First-principles data

| Crystal | Case | Method | Remark | Intrinsic coercive field for forward switching, from the steepest slope of the energy path [MV/cm] | Homogeneous-switching coercive field from the path's steepest slope, backward [MV/cm] |
|---|---|---|---|---|---|
| polar Pca2₁ phase of ZrO2 with 6.25 cat.% Mg and compensating vacancies on 3.12% of O sites | 0% biaxially strained (111) film, disorder represented by a single Zr30Mg2O62 SQS, concerted polarization flip via Pbcm as the oxygens pass between cations from one side of their plane to the other | PBEsol | the same calculation in r2SCAN+rVV10 missed its lab check; real films switch at far lower fields | 17.8 | 15.5 |
| polar orthorhombic (Pca21) HfO2 with Ca on 6.25% of the cation sites and W on 6.25% of the cation sites | stress-free, one quasi-random Hf28Ca2W2O64 cell, uniform polarization reversal with the polar and spacer layers swapping roles | LDA | the same calculation in r2SCAN+rVV10 missed its lab check; another path to the same state is lower; real films switch at far lower fields | 15.6 | 14.2 |
| polar orthorhombic (Pca21) HfO2 with Er on 6.25% of the cation sites and compensating vacancies on 1.56% of the O sites | (111) film at 0% biaxial strain, one quasi-random Hf30Er2O63 cell, uniform polarization reversal with oxygen crossing the cation planes, through Pbcm | r2SCAN+rVV10 | this method missed its lab check; real films switch at far lower fields | 19.3 | 18.1 |
| wurtzite AlN with Zr on 6.25% of the cation sites and compensating vacancies on 2.08% of the cation sites | (0001) film at +2% biaxial strain, one quasi-random Al44Zr3N48 cell, uniform polarization reversal through the layered hexagonal structure | PBEsol | the same calculation in r2SCAN+rVV10 missed its lab check; real films switch at far lower fields | 18.8 | 18.8 |
| Sr- and Nb-codoped o-HfO2 (Pca2₁), Sr at 6.25% and Nb at 12.5% of the cation sublattice | cell relaxed to zero stress, single Hf26Nb4Sr2O64 SQS, all units switched together through Pbcm, oxygen penetrating the cation planes | r2SCAN+rVV10 | this method missed its lab check; real films switch at far lower fields | 14.6 | 16.0 |
| polar Pca2₁ phase of Hf0.5Zr0.5O2 with 6.25 cat.% Ba and compensating vacancies on 3.12% of O sites | +2% biaxially strained (001) film, disorder represented by a single Hf15Zr15Ba2O62 SQS, concerted polarization flip via Pbcm as the oxygens pass between cations from one side of their plane to the other | PBEsol | the same calculation in r2SCAN+rVV10 missed its lab check; real films switch at far lower fields | 16.3 | 16.5 |
| polar orthorhombic (Pca21) Hf0.5Zr0.5O2 with La on 6.25% of the cation sites and H on 3.12% of the anion sites | stress-free, one quasi-random Hf15Zr15La2O62H2 cell, uniform polarization reversal through the tetragonal structure | LDA | the same calculation in r2SCAN+rVV10 missed its lab check; real films switch at far lower fields | 12.3 | 8.5 |
| polar Pca2₁ phase of HfO2 with 6.25 cat.% Sc and compensating vacancies on 1.56% of O sites | biaxially strained (-2%) (001) film, single Hf30Sc2O63 SQS, coherent polarization reversal by exchange of the polar and nonpolar spacer layers | r2SCAN+rVV10 | this method missed its lab check; real films switch at far lower fields | 16.1 | 15.3 |